Computed values

Sn₃La₅ (P6₃/mcm) / r2SCAN / highest mode slope 3.9 cm-1/GPa / highest mode Gruneisen parameter 1.30 / least Gruneisen parameter of modes from 50 cm-1 -1.3 / bulk modulus 47 GPa